When ScSeF (space group C2/m, #12) is calculated with SCAN+rVV10, the mean atomic volume is 17.8 Å³ per atom.
We ran PET-MAD-S 1.6 (machine-learned potential) on K<sub>2</sub>PdH<sub>6</sub> (potassium palladium hydride) (space group Fm-3m, #225) and found that its mean atomic volume is 14.7 Å³ per atom.
We ran HSE06+D3 on C<sub>3</sub>I<sub>3</sub>N<sub>3</sub> (space group R-3c, #167) (at 1.5 GPa) and found that its computed minimum direct band gap is 3.547 eV.
We ran hybrid DFT (HSE06) on Sn<sub>3</sub>WSe<sub>8</sub> (tin tungsten selenide) (space group R-3m, #166) (remark: doubtful: the average over energy may be far from the value at the Fermi level itself, and can even change the other way) and found that its mean density of states in a window of roughly ±0.4 eV centred on E<sub>F</sub> is 0.293 states/eV per atom.
We ran PBEsol+DMFT on Co<sub>4</sub>Ga intermetallic (space group I4/m, #87) (ε<sub>biax</sub> = -1.2% in the (001) plane) and found that its largest local d moment surviving at long times in the paramagnet is 0.559 μB, its largest equal-time local magnetic moment of any d shell is 1.525 μB and its mass enhancement m*/m is 1.936.
We ran rVV10 on bismuth diselenide (space group P-1, #2) and found that its mean atomic volume is 30.7 Å³ per atom.
When HfZrN<sub>2</sub> (hafnium zirconium nitride) (space group Pmmn, #59) is calculated with AM05, the mean density of states in a window of roughly ±0.2 eV centred on E<sub>F</sub> is 0.305 states/eV per atom.
When TiFe4In (space group F-43m) (+1.6% biaxial strain in the (111) plane) is calculated with DFT (PBEsol) (remark: doubtful), the net spin moment is 1.01 μ_B/atom.
When CaTl2Bi2 (space group Cmcm) is calculated with DFT (r2SCAN) (remark: doubtful: it relaxed to a cell whose proportions differ from the given one's by over 8%), the ΔH<sub>f</sub> is -0.33 eV atom⁻¹.
We ran WC on potassium hydride (space group Fm-3m, #225) and found that its isotropic shear modulus μ (Hill approximation) is 11.04 GPa, its polycrystalline Young's modulus (Hill) is 26.48 GPa, its C11 is 31.39 GPa, its C12 is 6.35 GPa and its C44 is 10.14 GPa.
We ran r2SCAN+D3(BJ) on C<sub>6</sub>H<sub>7</sub>ClO<sub>3</sub> (space group P1, #1) and found that its computed VBM–CBM gap is 5.44 eV.
We ran DD-r2SCANH on C2H7N3O2 (space group P-1) and found that its computed VBM–CBM gap is 7.10 eV.
When C<sub>4</sub>H<sub>6</sub>N<sub>4</sub>O<sub>3</sub>S<sub>2</sub> (space group P-1, #2) (-1.5% (100) biaxial strain, out-of-plane dimension fixed) is calculated with HSE06+D3(BJ) (remark: doubtful), the directionally averaged hole effective mass (harmonic mean) is 6.287 mₑ.
When CdZrSi<sub>2</sub>O<sub>7</sub> (space group C2, #5) is calculated with MACE-MPA-0 (machine-learned potential), the bulk modulus K is 135 GPa.
When MgSc<sub>5</sub>Ni<sub>3</sub>Ag<sub>3</sub> intermetallic (space group Imm2, #44) is calculated with PET-OMat-S (machine-learned potential), the ΔH<sub>f</sub> is -0.32 eV atom⁻¹.
We ran PET-OMat-S (machine-learned potential) on ZrTa<sub>2</sub>Fe<sub>3</sub> intermetallic (space group P4/mmm, #123) (ε<sub>biax</sub> = +1.2% in the (001) plane) and found that its strain energy is 3.679 meV per atom and its average of the two in-plane principal stresses (tension taken as positive) is 3.219 GPa.